Computed values

Pd₂CoSc₈ (C2/m, no. 12) was studied in r2SCAN meta-GGA, where its mean atoms-in-molecules (AIM) charge on Sc equals 1.24 e, its mean atoms-in-molecules (AIM) charge on Co equals -3.52 e and its mean atoms-in-molecules (AIM) charge on Pd equals -3.21 e.
Within r2SCAN meta-GGA, GaS (Pnnm) is found to have a mean atoms-in-molecules (AIM) charge on Ga of 0.93 e and a mean atoms-in-molecules (AIM) charge on S of -0.93 e.